NaFeTaSe<sub>3</sub> (P2<sub>1</sub>/m)
functional: r²SCAN
magnitude of the Fe spin magnetic moment with spin-orbit coupling: 2.73 Bohr magnetons
magnitude of the Ta spin magnetic moment with spin-orbit coupling: 0.44 Bohr magnetons

BaSrLaBiO<sub>6</sub> (Pc)
functional: r²SCAN
bulk modulus: 108 GPa

V<sub>5</sub>W<sub>7</sub> (C2/m)
functional: r²SCAN
electronic density of states N(E<sub>F</sub>) with SO coupling: 0.61 per eV per atom
cohesive energy including spin-orbit coupling: 6.43 eV per atom

Ti<sub>3</sub>Mo<sub>2</sub>Zn (Cmmm)
functional: r²SCAN
mean imaginary part of the interband dielectric function from 800 to 2500 nm: 47

Cs<sub>4</sub>EuBr<sub>6</sub> (R-3c)
functional: r2SCAN+rVV10
magnetization M: 0.64 μB per atom

MoFeNi<sub>2</sub> (I4/mmm)
functional: r²SCAN
average volume per atom: 12.0 Å^3/atom

CaAs (P-62m)
functional: r2SCAN+rVV10
formation energy: -1.29 eV per atom

C<sub>12</sub>H<sub>17</sub>IO<sub>3</sub> (P2<sub>1</sub>)
functional: r2SCAN+rVV10
hole effective mass along b: 2.1 m_0
hole effective mass at 20 degrees from the crystallographic a direction: 3.0 m_0
hole effective mass at 3° from [101]: 6.2 m_0

C<sub>16</sub>H<sub>16</sub>Cl<sub>2</sub>N<sub>2</sub>O<sub>3</sub> (P-1)
functional: r2SCAN+rVV10
2p orbital population per C atom (occupied states): 2.7
mean energy of the filled carbon 2p states measured from the valence band edge: -5.14 eV
1s orbital population per H atom (occupied states): 0.6
mean energy of the filled hydrogen 1s states measured from the valence band edge: -5.77 eV
2p orbital population per O atom (occupied states): 4.5
mean energy of the filled oxygen 2p states measured from the valence band edge: -3.85 eV

RbNa<sub>2</sub>Sn<sub>2</sub>Br<sub>7</sub> (Imm2)
functional: r2SCAN+rVV10
mean energy of the filled bromine 4p states measured from the valence band edge: -3.25 eV

Ta<sub>2</sub>NiPt<sub>9</sub> (P4/mmm)
functional: r²SCAN
magnitude of the Ni spin magnetic moment with spin-orbit coupling: 1.10 Bohr magnetons

Ba<sub>4</sub>Y<sub>2</sub>Fe<sub>2</sub>O<sub>11</sub> (Pmc2<sub>1</sub>)
functional: r2SCAN+U
first-order pressure coefficient of the electronic gap: -24.4 meV/GPa
calculated band gap volume deformation potential: 2.44 eV
calculated dE_g^dir/d ln V: -1.61 eV
logarithmic derivative of the magnetic moment with respect to volume: 0.16
bulk modulus: 99.9 GPa